First-principles data

- ordered W0.5Mo0.5N (Pmm2), V_Mo[0] defect (site 1 of 2), 32-atom host supercell: PBEsol mean radial shift ⟨Δr⟩ of the defect's first neighbours (negative if inward) 0.057 angstrom, largest host-atom relaxation distance 0.079 angstrom
- Co2Ni2Cu, (001) film, about 12 Å thick (on the ordered crystal's own axes), with Ru for the outermost Co: PBEsol average nearest-neighbor distance 2.440 angstrom, vertical distance between the top and bottom atoms 11.32 angstrom, shortest interatomic distance between a substituted site and the remainder of the film 2.448 angstrom
- NiPt(10-10) (R-3m), 3.8 Å slab: LDA vacuum work function 5.6 eV
- wurtzite AlP(10-10), 10.0 Å slab: PBE+D3(BJ) EA 3.7 eV
- In5P4Sb (R3m): PET-OMat-S+D3(BJ) (machine-learned potential) (remark: doubtful: the cell is unstable against strain in DFT) Voigt–Reuss–Hill shear modulus 24.95 GPa, E_VRH 65.24 GPa, C11 94.12 GPa, C12 38.91 GPa, C13 33.87 GPa, C33 107.5 GPa
- B20 CoSi(001), 8.9 Å slab: PET-MAD-S 1.6 (machine-learned potential) E_surf 2.1 J/m²
- CuAuSn (I4/mmm): PBEsol density of states within about 0.2 eV of the Fermi energy 0.289 states/eV per atom
- ZnGe2SiTe2 (R3m), 2D slab, thickness 1 layer: LDA (remark: doubtful) vacuum work function 5.7 eV